Computed values

silver at the Σ13 (431)[-111] symmetric tilt boundary of face-centered cubic Cu, one impurity atom per 0.98 nm² by RPBE (remark: the same calculation in r2SCAN missed its lab check) => segregation energy from a substitutional site in bulk Cu (negative if bound) (most stable site) -0.53 eV
S at the coincidence interface of Cu(111) with N-terminated TiN(111), one solute atom per 0.66 nm², matched at 4:3 surface cells, rotated by 30°, TiN strained by -2.4% and -2.4% by PBEsol (remark: not checked against measurements; an idealized interface, with no sites tried inside the TiN) => segregation energy from a substitutional site in bulk Cu (negative if bound) (most stable site) -0.02 eV
In at the coincidence interface of Cu(111) with Si-terminated 3C-SiC(111), one solute atom per 0.72 nm², matched at 13:9 surface cells, rotated by 13.9°, SiC strained by -1.4% and -1.4% by RPBE (remark: not checked against measurements; an idealized interface, with no sites tried inside the SiC) => segregation energy from a substitutional site in bulk Cu (negative if bound) (most stable site) -0.14 eV
Zr at the coincidence interface between Cu(111) and bcc Ta(110), substituting on the most open Cu site, one solute atom per 0.78 nm², matched at 14:10 surface cells, rotated by 10.2°, Ta strained by 3.1% and -2.7% by r2SCAN (remark: not checked against measurements; an idealized interface, with no sites tried inside the Ta) => segregation energy from a substitutional site in bulk Cu (negative if bound) -0.34 eV